Simulation summary

When a C atom (in C5H15N2Si; bonded to 3 H and Si) of the adsorbed product of the step O-H* + SiMe2(NMe2)2 → O-SiMe(NMe2)2* + CH4 on α-cristobalite SiO2(101) surface with 4.9 single silanol groups per nm² (θ = 0.61 nm⁻²) is calculated with PBEsol ΔSCF on r²SCAN+rVV10 geometries (remark: not checked against measurements; the product may have lower forms), the C 1s CLS (ref.: C bonded to 3 H and 1 Si in BDMADMS gas) is 0.19 eV.